Computed values

| Formula | Space group | System | Functional | Remark | Calculated bandgap [eV] | expt. |
|---|---|---|---|---|---|---|
| MoNb3Ta2W6 | Immm, #71 | - | HSE06 | - | 0.00 | - |
| Nb5SiAs2 | I4/mcm | (100) surface, 10.0 Å film | TM | - | 0.00 | - |
| AuGaTe3 | P-1, #2 | - | PBEsol | - | 0.00 | - |
| HgO7V2Zn | C2, #5 | - | HSE06 | - | 3.44 | - |
| trirutile-type Bi2MgO6 | - | (001)-oriented surface, 19.6 Å film | PBEsol+D3(BJ) | doubtful: the gap is so narrow that the bands may be crossed or inverted | 0.03 | bulk Bi2MgO6 (P42/mnm): optical gap 1.61 eV (diffuse reflectance) |
| Cs2F6Pb | P-3m1, #164 | (10-10)-oriented surface, 11.1 Å film | HSE06 | - | 5.98 | - |
| Ga4AlSb5 | I-4 | (100) surface, 14.5 Å film | WC | - | 0.68 | Al0.2Ga0.8Sb (alloy, F-43m): band gap 0.94 eV (300 K, cast ingot, p-type 8.6e17 to 2.8e18 cm-3, optical) |
| MoNbW | C2/m, #12 | - | r2SCAN+SOC | - | 0.00 | - |
| Hf3Sc3Ru4Ga2 | I4/mmm | - | rev-vdW-DF2 | - | 0.00 | - |
| CrHf2Mn3 | R-3m, #166 | - | TM | doubtful | 0.00 | - |
| Pd8SbTe2 | - | (100) film, about 7 Å thick (on the ordered crystal's own axes) | MVS | - | 0.00 | - |
| Ba2F12HfZr | C222, #21 | - | GW (G0W0 from r2SCAN) | - | 10.63 | - |
| Ru3Ga2Al | Cmmm | - | r2SCAN | - | 0.00 | - |
| MoSe4Ta | Pm, #6 | - | HSE06+D3(BJ) | - | 0.00 | - |
| TaTe3 | P21/m, #11 | sheet, 2 layers | HSE06+D3(BJ) | - | 0.00 | - |
| BeTe2Zn | Pna21, #33 | (010)-oriented surface, 16.5 Å film | r2SCAN | - | 2.38 | - |
| AlCoCuNi | Pmmm, #47 | - | optB88-vdW | - | 0.00 | - |
| RuIrCu | P4/nmm | (001) surface, 10.8 Å film | HSE06 | - | 0.00 | - |
| Cl6CsLiTe | P312, #149 | - | ωB97X | - | 8.28 | - |
| BiCuMnSe3 | P21/m, #11 | (100)-oriented surface, 15.1 Å film | r2SCAN | not the ground state | 0.29 | - |
| Al2MgO4 spinel | - | - | LDA | - | 5.33 | - |
| O2Te | Fdd2, #43 | (010)-oriented surface, 13.2 Å film | HSE06 | - | 4.53 | bulk O2Te (amorphous): optical gap 3.37 eV |
| Cs2H4Pd | P42/mnm, #136 | - | r2SCAN | - | 3.18 | - |
| Ba2Hf3O8 | C2/m | - | HSE06 | - | 5.75 | - |